Computed values

r²SCAN molecular dynamics run on bare bixbyite Y2O3(111), recoil ejection of O from the surface, 12.43 eV recoil of the topmost O atom (3 O-Y bonds to the surface) at 25° to the outward normal, random open azimuth, 1.94 nm² supercell, 0 K, one trajectory finished: peak retarding force on the recoiling oxygen atom = 4.71 eV/Å, O height change z − z0 at the peak restoring force = 1.20 angstrom, polar angle of the outgoing velocity as the O comes free = 54 degrees, parallel kinetic energy E∥ of O on clearing the surface = 2.23 eV, slab kinetic energy at the moment of O escape = 0.50 eV, maximum substrate atom displacement at the moment of O escape = 0.34 angstrom